Simulation summary

crystal  symmetry  method  ΔE_f [eV/atom]
Mn4Na4P3N  Cmcm  r2SCAN  -0.60
cesium hexachloroniobate(V) (CsNbCl6)  R-3  r²SCAN+rVV10  -1.85
Cs5Na3Br8  Pmmm  r²SCAN+rVV10  -1.89
Sn3NiNa  Pm-3m  r2SCAN  0.07
HfAlYO5  C2/c  PBE  -3.30
NaCsSiF6  F-43m  r²SCAN0  -3.41
Cs2BaF4  Pnma  r²SCAN+rVV10  -3.28
Hf5CuTe2  I4/mcm  r²SCAN+rVV10  -0.44
IrCsS2  R-3m  r2SCAN  -0.80
cesium hexafluoroiodate(V) (CsIF6)  Fm-3m  r2SCAN  -2.01
Cs5Sr2F9  C2/m  r2SCAN  -3.35
NbTi2Cl6  P-31m  r²SCAN+U+rVV10  -1.64